compound & case & theory & remark & adsorption energy of the intact molecule, negative when bound [eV] \\
\hline
clean W(110) & HfCl4 adsorbed on a full inhibitor layer of pentanenitrile (bound by BuCN → C5H8N* + ½ H2; 2.7 per nm²), 1.48 nm² supercell & r2SCAN+rVV10 & not checked against measurements; it binds more strongly between the inhibitors & -0.53 \\
bare Cu(110) & tetrakis(dimethylamido)hafnium adsorbed on a full inhibitor layer of butanethiol (bound by BuSH → C4H9S* + ½ H2; 5.6 per nm²), less one molecule per cell,, 1.08 nm² cell & r2SCAN+rVV10 & not checked against measurements & -0.80 \\
a-SiO$_2$ slab with 4.1 surface OH per nm² & bis(ethylcyclopentadienyl)ruthenium adsorbed on a full inhibitor layer of 2,2,6,6-tetramethyl-3,5-heptanedione (enol) (bound by Hthd + OH* → C11H19O2* + H2O; 1.4 per nm²), 1.45 nm² supercell & r2SCAN+rVV10 & not checked against measurements; one patch of a glass that a learned potential made; the reference layer relaxed to a lower form; the slab has a lower form & -0.85 \\
amorphous Ta2O5 with 4.7 OH per nm² & HfCl4 adsorbed on a full inhibitor layer of acetic acid (bound by AcOH + OH* → C2H3O2* + H2O; 3.9 per nm²), less one molecule per cell,, 1.27 nm² cell & rev-vdW-DF2//r2SCAN+rVV10 & not checked against measurements; one patch of a glass that a learned potential made; the slab has a lower form & -1.70 \\
a-Al$_2$O$_3$ slab with 7.2 surface OH per nm² & H2 adsorbed on a full inhibitor layer of CF3COOH (bound by CF3COOH + OH* → C2O2F3* + H2O; 3.6 per nm²), 1.11 nm² supercell & rev-vdW-DF2//r2SCAN+rVV10 & r2SCAN+rVV10 missed its lab check on layers' densities and losses; one patch of a glass that a learned potential made; the slab has a lower form & -0.12 \\
clean Mo(110) & tetrakis(dimethylamido)hafnium adsorbed on a full inhibitor layer of aniline (bound by aniline → C6H6N* + ½ H2; 2.6 per nm²), less one molecule per cell,, 1.54 nm² supercell & rev-vdW-DF2//r2SCAN+rVV10 & not checked against measurements & -0.87 \\
a-HfO$_2$ slab with 6.7 surface OH per nm² & (cyclopentadienyl)tris(dimethylamido)hafnium adsorbed on a full inhibitor layer of butyl(dimethylamino)dimethylsilane (bound by SiMe2(nBu)(NMe2) + H* → SiC6H15* + C2H7N; 2.5 per nm²), 1.19 nm² supercell & r2SCAN+rVV10 & not checked against measurements; one patch of a glass that a learned potential made & -0.75 \\
a-InGaZnO$_4$ slab with 6.9 surface OH per nm² & tetrakis(dimethylamido)hafnium adsorbed on a full inhibitor layer of aniline (bound by aniline + OH* → C6H6N* + H2O; 4.3 per nm²), less one molecule per cell,, 1.16 nm² supercell & optB88-vdW//r2SCAN+rVV10 & not checked against measurements; one patch of a glass that a learned potential made; the slab has a lower form & -1.17 \\